Within DFT (r2SCAN), Y2ScGa2 (P4/mbm) is found to have an unscreened free-electron (Drude) plasma energy of 2.01 eV, a lowest of the three principal unscreened plasma energies of 1.63 eV, an energy of the lowest plasmon mode of 13.55 eV, a localized surface plasmon resonance quality factor −ε<sub>1</sub>/ε<sub>2</sub> at 633 nm of 0.49, a solar absorptance of an opaque sample of 45 % and a T<sub>lum</sub> (film thickness 10 nm) of 45 %.

Within DFT (r2SCAN), tetragonal Ti<sub>2</sub>AuSn (P4/mmm) is found to have an unscreened free-electron (Drude) plasma energy of 3.17 eV, a lowest of the three principal unscreened plasma energies of 1.33 eV, an energy of the lowest plasmon mode of 14.56 eV, a solar absorptance of an opaque sample of 49 %, a T<sub>lum</sub> (film thickness 10 nm) of 25 % and a spectral width of the hyperbolic regime of 0.00 eV.

NdFe2Ge2 (I4/mmm) was studied in DFT (r2SCAN), where its unscreened free-electron (Drude) plasma energy equals 3.89 eV, its lowest of the three principal unscreened plasma energies equals 3.70 eV, its energy of the lowest plasmon mode equals 15.93 eV, its solar absorptance of an opaque sample equals 48 %, its T<sub>lum</sub> (film thickness 10 nm) equals 33 % and its spectral width of the hyperbolic regime equals 0.00 eV.

tetragonal HfRhIrIn (I-4m2) was studied in DFT (r2SCAN), where its unscreened free-electron (Drude) plasma energy equals 4.96 eV, its lowest of the three principal unscreened plasma energies equals 1.97 eV, its energy of the lowest plasmon mode equals 14.67 eV, its solar absorptance of an opaque sample equals 44 %, its T<sub>lum</sub> (film thickness 10 nm) equals 23 % and its spectral width of the hyperbolic regime equals 0.76 eV.

Within DFT (r2SCAN), LaCuAs2 (I4/mmm) is found to have an unscreened free-electron (Drude) plasma energy of 4.72 eV, a lowest of the three principal unscreened plasma energies of 0.90 eV, an energy of the lowest plasmon mode of 14.74 eV, a solar absorptance of an opaque sample of 49 %, a T<sub>lum</sub> (film thickness 10 nm) of 35 % and a spectral width of the hyperbolic regime of 0.88 eV.

Within DFT (r2SCAN), hexagonal CaAlGe (P6<sub>3</sub>/mmc) is found to have an unscreened free-electron (Drude) plasma energy of 2.39 eV, a lowest of the three principal unscreened plasma energies of 2.04 eV, an energy of the lowest plasmon mode of 13.98 eV, an interband threshold energy E<sub>ib</sub> of 0.49 eV, a solar absorptance of an opaque sample of 53 % and a T<sub>lum</sub> (film thickness 10 nm) of 26 %.

monoclinic La<sub>3</sub>Au<sub>7</sub>Si<sub>4</sub> (C2/m) was studied in DFT (r2SCAN), where its unscreened free-electron (Drude) plasma energy equals 3.04 eV, its lowest of the three principal unscreened plasma energies equals 2.60 eV, its energy of the lowest plasmon mode equals 13.09 eV, its localized surface plasmon resonance quality factor −ε<sub>1</sub>/ε<sub>2</sub> at 633 nm equals 0.02, its solar absorptance of an opaque sample equals 44 % and its T<sub>lum</sub> (film thickness 10 nm) equals 22 %.

orthorhombic SnBiAsS (Pmm2) was studied in r²SCAN+rVV10, where its unscreened free-electron (Drude) plasma energy equals 1.93 eV, its lowest of the three principal unscreened plasma energies equals 0.94 eV, its energy of the lowest plasmon mode equals 16.44 eV, its solar absorptance of an opaque sample equals 37 %, its T<sub>lum</sub> (film thickness 10 nm) equals 11 % and its spectral width of the hyperbolic regime equals 0.00 eV.

Within DFT (r2SCAN), tetragonal TaPt<sub>4</sub>Zn<sub>3</sub> (P4/mmm) is found to have an unscreened free-electron (Drude) plasma energy of 5.90 eV, a lowest of the three principal unscreened plasma energies of 5.76 eV, an energy of the lowest plasmon mode of 17.37 eV, a localized surface plasmon resonance quality factor −ε<sub>1</sub>/ε<sub>2</sub> at 633 nm of 0.41, a solar absorptance of an opaque sample of 35 % and a T<sub>lum</sub> (film thickness 10 nm) of 24 %.

Within DFT (r2SCAN), trigonal ScPt<sub>2</sub>ZnGa<sub>2</sub> (P-3m1) is found to have an unscreened free-electron (Drude) plasma energy of 6.21 eV, a lowest of the three principal unscreened plasma energies of 5.75 eV, an energy of the lowest plasmon mode of 14.90 eV, a localized surface plasmon resonance quality factor −ε<sub>1</sub>/ε<sub>2</sub> at 633 nm of 0.30, a solar absorptance of an opaque sample of 35 % and a T<sub>lum</sub> (film thickness 10 nm) of 32 %.

tetragonal MgNi<sub>4</sub>Si<sub>2</sub> (I4/mcm) was studied in DFT (r2SCAN), where its unscreened free-electron (Drude) plasma energy equals 4.16 eV, its lowest of the three principal unscreened plasma energies equals 3.95 eV, its energy of the lowest plasmon mode equals 18.25 eV, its localized surface plasmon resonance quality factor −ε<sub>1</sub>/ε<sub>2</sub> at 633 nm equals 0.43, its solar absorptance of an opaque sample equals 42 % and its T<sub>lum</sub> (film thickness 10 nm) equals 38 %.

Within DFT (r2SCAN), Sr2CaPt4Ga3 (P-4m2) is found to have an unscreened free-electron (Drude) plasma energy of 3.92 eV, a lowest of the three principal unscreened plasma energies of 3.48 eV, an energy of the lowest plasmon mode of 12.40 eV, a localized surface plasmon resonance quality factor −ε<sub>1</sub>/ε<sub>2</sub> at 633 nm of 0.51, a solar absorptance of an opaque sample of 41 % and a T<sub>lum</sub> (film thickness 10 nm) of 41 %.

CaRh6As4 (P-6m2) was studied in DFT (r2SCAN), where its unscreened free-electron (Drude) plasma energy equals 2.97 eV, its energy of the lowest plasmon mode equals 21.51 eV, its solar absorptance of an opaque sample equals 48 %, its T<sub>lum</sub> (film thickness 10 nm) equals 21 %, its spectral width of the hyperbolic regime equals 0.00 eV and its mean ε2 over 800–2500 nm (interband only, no Drude term) equals 26.

Within DFT (r2SCAN), tetragonal Hf<sub>2</sub>TiGa (P4/mmm) is found to have an unscreened free-electron (Drude) plasma energy of 3.09 eV, a lowest of the three principal unscreened plasma energies of 2.96 eV, an energy of the lowest plasmon mode of 16.82 eV, a localized surface plasmon resonance quality factor −ε<sub>1</sub>/ε<sub>2</sub> at 633 nm of 0.26, a solar absorptance of an opaque sample of 38 % and a T<sub>lum</sub> (film thickness 10 nm) of 20 %.

tetragonal La<sub>2</sub>NiCu<sub>3</sub>Ga<sub>4</sub> (P-4m2) was studied in DFT (r2SCAN), where its unscreened free-electron (Drude) plasma energy equals 4.42 eV, its lowest of the three principal unscreened plasma energies equals 3.61 eV, its energy of the lowest plasmon mode equals 13.31 eV, its localized surface plasmon resonance quality factor −ε<sub>1</sub>/ε<sub>2</sub> at 633 nm equals 0.32, its solar absorptance of an opaque sample equals 37 % and its T<sub>lum</sub> (film thickness 10 nm) equals 32 %.

Within DFT (r2SCAN), hexagonal LaZn<sub>2</sub> (P6/mmm) is found to have an unscreened free-electron (Drude) plasma energy of 4.32 eV, a lowest of the three principal unscreened plasma energies of 4.12 eV, an energy of the lowest plasmon mode of 12.25 eV, a localized surface plasmon resonance quality factor −ε<sub>1</sub>/ε<sub>2</sub> at 633 nm of 0.43, a solar absorptance of an opaque sample of 37 % and a T<sub>lum</sub> (film thickness 10 nm) of 27 %.

hexagonal Y<sub>3</sub>NiPt<sub>2</sub>In<sub>3</sub> (P-62m) was studied in DFT (r2SCAN), where its unscreened free-electron (Drude) plasma energy equals 3.95 eV, its lowest of the three principal unscreened plasma energies equals 3.10 eV, its solar absorptance of an opaque sample equals 44 %, its T<sub>lum</sub> (film thickness 10 nm) equals 23 % and its mean ε2 over 800–2500 nm (interband only, no Drude term) equals 25.

rhombohedral La<sub>4</sub>GeS<sub>3</sub> (R-3m) was studied in r²SCAN+rVV10, where its unscreened free-electron (Drude) plasma energy equals 3.02 eV, its lowest of the three principal unscreened plasma energies equals 2.38 eV, its energy of the lowest plasmon mode equals 11.75 eV, its solar absorptance of an opaque sample equals 57 %, its T<sub>lum</sub> (film thickness 10 nm) equals 55 % and its spectral width of the hyperbolic regime equals 0.07 eV.

Within DFT (r2SCAN), AgZnAl4 (C2/m) is found to have an unscreened free-electron (Drude) plasma energy of 9.17 eV, a lowest of the three principal unscreened plasma energies of 8.79 eV, an energy of the lowest plasmon mode of 15.01 eV, a localized surface plasmon resonance quality factor −ε<sub>1</sub>/ε<sub>2</sub> at 633 nm of 1.1, a solar absorptance of an opaque sample of 16 % and a T<sub>lum</sub> (film thickness 10 nm) of 10 %.

monoclinic Mg<sub>2</sub>Pd<sub>3</sub>Zn<sub>4</sub> (C2/m) was studied in DFT (r2SCAN), where its unscreened free-electron (Drude) plasma energy equals 6.27 eV, its lowest of the three principal unscreened plasma energies equals 5.83 eV, its energy of the lowest plasmon mode equals 11.39 eV, its localized surface plasmon resonance quality factor −ε<sub>1</sub>/ε<sub>2</sub> at 633 nm equals 0.87, its solar absorptance of an opaque sample equals 29 % and its T<sub>lum</sub> (film thickness 10 nm) equals 33 %.

Ta5Ga2Sn (I4/mcm) was studied in DFT (r2SCAN), where its unscreened free-electron (Drude) plasma energy equals 3.14 eV, its lowest of the three principal unscreened plasma energies equals 2.99 eV, its energy of the lowest plasmon mode equals 19.56 eV, its solar absorptance of an opaque sample equals 47 %, its T<sub>lum</sub> (film thickness 10 nm) equals 26 % and its spectral width of the hyperbolic regime equals 0.00 eV.

hexagonal Ni<sub>2</sub>AsTe<sub>2</sub> (P6<sub>3</sub>/mmc) was studied in r²SCAN+rVV10, where its unscreened free-electron (Drude) plasma energy equals 4.27 eV, its lowest of the three principal unscreened plasma energies equals 2.35 eV, its energy of the lowest plasmon mode equals 18.65 eV, its localized surface plasmon resonance quality factor −ε<sub>1</sub>/ε<sub>2</sub> at 633 nm equals 0.22, its solar absorptance of an opaque sample equals 39 % and its T<sub>lum</sub> (film thickness 10 nm) equals 21 %.

Within DFT (r2SCAN), orthorhombic Sc<sub>4</sub>SnS<sub>2</sub> (Cmcm) is found to have an unscreened free-electron (Drude) plasma energy of 2.72 eV, a lowest of the three principal unscreened plasma energies of 2.08 eV, an energy of the lowest plasmon mode of 16.80 eV, a solar absorptance of an opaque sample of 50 %, a T<sub>lum</sub> (film thickness 10 nm) of 38 % and a spectral width of the hyperbolic regime of 0.00 eV.

Within DFT (r2SCAN), tetragonal AgZn<sub>8</sub> (I4/mmm) is found to have an unscreened free-electron (Drude) plasma energy of 9.44 eV, a lowest of the three principal unscreened plasma energies of 9.13 eV, an energy of the lowest plasmon mode of 11.53 eV, a localized surface plasmon resonance quality factor −ε<sub>1</sub>/ε<sub>2</sub> at 633 nm of 2.9, a solar absorptance of an opaque sample of 11 % and a T<sub>lum</sub> (film thickness 10 nm) of 21 %.

Within DFT (r2SCAN), tetragonal KRh<sub>2</sub>SbAs (I4mm) is found to have an unscreened free-electron (Drude) plasma energy of 3.20 eV, a lowest of the three principal unscreened plasma energies of 1.39 eV, an energy of the lowest plasmon mode of 12.20 eV, a solar absorptance of an opaque sample of 58 %, a T<sub>lum</sub> (film thickness 10 nm) of 27 % and a spectral width of the hyperbolic regime of 0.00 eV.

Within DFT (r2SCAN), V3Co4Ga (P4/mmm) is found to have an unscreened free-electron (Drude) plasma energy of 2.00 eV, a lowest of the three principal unscreened plasma energies of 1.65 eV, an energy of the lowest plasmon mode of 16.52 eV, a solar absorptance of an opaque sample of 44 %, a T<sub>lum</sub> (film thickness 10 nm) of 12 % and a spectral width of the hyperbolic regime of 0.00 eV.

orthorhombic ordered Hf<sub>0.25</sub>Ti<sub>0.75</sub> (Pmmn) was studied in DFT (r2SCAN), where its unscreened free-electron (Drude) plasma energy equals 3.49 eV, its lowest of the three principal unscreened plasma energies equals 3.39 eV, its energy of the lowest plasmon mode equals 9.48 eV, its solar absorptance of an opaque sample equals 40 %, its T<sub>lum</sub> (film thickness 10 nm) equals 17 % and its spectral width of the hyperbolic regime equals 0.00 eV.

tetragonal Cu<sub>4</sub>In (I4/m) was studied in DFT (r2SCAN), where its unscreened free-electron (Drude) plasma energy equals 9.16 eV, its energy of the lowest plasmon mode equals 12.05 eV, its localized surface plasmon resonance quality factor −ε<sub>1</sub>/ε<sub>2</sub> at 633 nm equals 5.9, its solar absorptance of an opaque sample equals 19 %, its T<sub>lum</sub> (film thickness 10 nm) equals 53 % and its spectral width of the hyperbolic regime equals 0.00 eV.

orthorhombic Zr<sub>3</sub>Rh<sub>4</sub>Ge<sub>4</sub> (Immm) was studied in DFT (r2SCAN), where its unscreened free-electron (Drude) plasma energy equals 3.06 eV, its lowest of the three principal unscreened plasma energies equals 2.38 eV, its energy of the lowest plasmon mode equals 19.31 eV, its solar absorptance of an opaque sample equals 46 %, its T<sub>lum</sub> (film thickness 10 nm) equals 21 % and its spectral width of the hyperbolic regime equals 0.00 eV.

Within DFT (r2SCAN), TaRh6Pt2 (C2/m) is found to have an unscreened free-electron (Drude) plasma energy of 4.23 eV, a lowest of the three principal unscreened plasma energies of 4.06 eV, a localized surface plasmon resonance quality factor −ε<sub>1</sub>/ε<sub>2</sub> at 633 nm of 0.61, a solar absorptance of an opaque sample of 25 %, a T<sub>lum</sub> (film thickness 10 nm) of 13 % and a spectral width of the hyperbolic regime of 0.00 eV.

Within r²SCAN+rVV10, BaPt2Bi2 (I4/mmm) is found to have an unscreened free-electron (Drude) plasma energy of 4.80 eV, a lowest of the three principal unscreened plasma energies of 3.16 eV, an energy of the lowest plasmon mode of 10.85 eV, a localized surface plasmon resonance quality factor −ε<sub>1</sub>/ε<sub>2</sub> at 633 nm of 0.49, a solar absorptance of an opaque sample of 39 % and a T<sub>lum</sub> (film thickness 10 nm) of 41 %.

Within DFT (r2SCAN), Zr4C3 (C2/m) is found to have an unscreened free-electron (Drude) plasma energy of 3.25 eV, a lowest of the three principal unscreened plasma energies of 2.89 eV, an energy of the lowest plasmon mode of 16.61 eV, a solar absorptance of an opaque sample of 53 %, a T<sub>lum</sub> (film thickness 10 nm) of 34 % and a spectral width of the hyperbolic regime of 0.00 eV.